{"formula": "α-CaF2", "case": "vacancy on the calcium sublattice, total magnetization (μB): 1 for q = -1, 0 for q = -2", "xc": "DFT-r2SCAN", "remark": "such barriers missed their lab check, and real ones can be far lower", "classical electron-capture energy barrier from the crossing of the configuration-coordinate curves, initial charge -1 [eV]": 1.04}
{"formula": "2H-WSe2", "sg": "P63/mmc", "case": "O on Se's site next to a vacancy of W, 2H polytype, at the measured lattice, charge -3, Cs symmetry, local vibrational mode: the 2nd highest of 4, an asymmetric W-O-W stretch", "xc": "DFT-r2SCAN", "harmonic frequency [cm^-1]": 466, "harmonic wavenumber after ¹⁶O → ¹⁸O isotopic substitution of the defect's oxygen [cm^-1]": 441}
{"formula": "non-crystalline In–Ga–Zn oxide with [In]:[Ga]:[Zn] = 1:3:6", "case": "H atom (neighbours Zn at 1.69 Å (which has 4 O), Ga at 1.74 Å (4 O); nearest O at 2.45 and 2.46 Å) at interstitial H (charge -1; as H on metal; nearest metals Zn at 1.7 Å, Ga at 1.7 Å, Zn at 2.5 Å, Zn at 2.9 Å and Zn at 3.1 Å)", "xc": "DFT-r2SCAN", "remark": "such values missed their lab check, which had only other elements; a learned potential made the glass; usually not the lowest form at this charge; the sign means little, as η is near 1", "nuclear quadrupole coupling constant C_Q of ²H [MHz]": -0.043, "EFG asymmetry parameter η": 0.94}
{"formula": "•Si≡C3 defect near the Al2O3/4H-SiC(0001) interface", "case": "0.9 Å into the 4H-SiC from interface 1, the Si face, (0001), of 4H-SiC against Al2O3, total charge -1, reaction: among the atoms of Si-H + H in a bond of the channel, a step that breaks C-H, Si-H, O-Al and Al-O and forms Si-C, Si-H, O-Al, Al-O, Al-H, Al-O, O-Al and Al-H", "xc": "HISS", "remark": "one path at one site in one model; a more direct path may be much lower; more than one step, with one saddle converged; not checked against measurements", "energy of the transition state relative to the neutral dangling bond alone, H2 in the gas and an electron at the conduction edge of 4H-SiC [eV]": 2.46}
{"formula": "tetragonal SrTiO3", "sg": "I4/mcm", "case": "Mo on Ti's site, charge 0, spin 1, about C4h symmetry, nucleus: Mo with 6 O at 1.96 to 2.02 Å, part of the defect and with the most spin", "xc": "PBEsol on HSE06 geometries", "remark": "not checked against measurements; some of the distortion may be the host's own", "quadrupole coupling constant e²qQ/h of ⁹⁵Mo [MHz]": 0.98}
{"formula": "wurtzite GaN", "sg": "P63mc", "case": "Al on Ga's site next to Mg on Ga's site, charge 0, spin 1/2, about C1 symmetry, nucleus: Ga with 4 N at 1.90 to 1.96 Å, 1.9 Å from the atom with the most spin", "xc": "PBEsol on HSE06 geometries", "remark": "may not be the lowest state of this charge; not fully relaxed; the cell is far too small for this state; not a gapped ground state in this method", "⁶⁹Ga quadrupolar coupling constant C_Q [MHz]": -12.1, "integrated spin magnetization in the atom's Voronoi volume [electrons]": 0.000}
{"formula": "H-covered ZrN(100) at a coverage of 28.6 H atoms/nm², starting from the clean surface", "case": "0.84 nm² surface cell", "xc": "RPBE//r²SCAN+rVV10", "remark": "a rebuilt layer, which a real surface needn't reach", "electronic work function [eV]": 3.47, "work function shift with respect to the unmodified surface [eV]": 1.35}
{"formula": "monoclinic ZrO2", "sg": "P21/c", "case": "interstitial nitrogen, total magnetization (μB): 0 for q = +3, 1 for q = +2", "xc": "DFT-r2SCAN", "remark": "such values missed their lab check", "reorganisation energy λ for q = +3, starting at the q = +2 equilibrium geometry [eV]": 0.99, "Huang–Rhys factor S for relaxation in charge state +3 from the geometry of charge state +2": 19, "effective mode energy in charge state +3, one-dimensional +3/+2 configuration coordinate [meV]": 44, "reorganisation energy λ for q = +2, starting at the q = +3 equilibrium geometry [eV]": 1.19, "Huang–Rhys factor S for relaxation in charge state +2 from the geometry of charge state +3": 24, "effective mode energy in charge state +2, one-dimensional +3/+2 configuration coordinate [meV]": 45}
{"formula": "reaction HF + SiH(OH)(GeH3)2 → SiHF(GeH3)2 + H2O in aqueous solution", "case": "undissociated solutes at 1 mol L⁻¹ in pure water, no explicit solvent molecules", "xc": "ωB97M-V/C-PCM//B3LYP-D4", "remark": "checked against only a few measurements", "reaction Gibbs energy Δ_rG at 25 °C [kJ mol⁻¹]": -28.2}
{"formula": "bilayer of GaSe-type Ga2SSe (Se-Ga-Ga-S from the bottom) on GaSe in AbbA AbbA stacking", "case": "atomic planes listed from the bottom, A/B/C for anions, layers strained to share one in-plane unit cell", "xc": "optB86b-vdW", "remark": "not checked against measurements", "potential step (top vacuum minus bottom vacuum) [mV]": -264.1}
{"formula": "monoclinic Ga2O3", "case": "lithium substituting for gallium adjacent to silicon substituting for gallium, defect charge +1, Ga site with CN = 4, C1 point symmetry", "xc": "DFT-r2SCAN", "mean Si–O distance (defect Si to 2 O neighbours) [angstrom]": 1.633, "net μ_spin [μB]": 2}
{"formula": "cubic In2O3", "case": "osmium substituting for indium, on In bonded to 6 O at 2.18 Å on average, magnetization 2 μB per cell at charge +3 and 3 μB per cell at charge +2, not the lowest-energy form at charge +3", "xc": "DD-r²SCAN", "remark": "such values missed their lab check", "reorganisation energy λ for q = +3, starting at the q = +2 equilibrium geometry [eV]": 0.82, "Huang–Rhys factor S for relaxation in charge state +3 from the geometry of charge state +2": 19, "effective mode energy in charge state +3, one-dimensional +3/+2 configuration coordinate [meV]": 39, "reorganisation energy λ for q = +2, starting at the q = +3 equilibrium geometry [eV]": 0.94, "Huang–Rhys factor S for relaxation in charge state +2 from the geometry of charge state +3": 21, "effective mode energy in charge state +2, one-dimensional +3/+2 configuration coordinate [meV]": 40}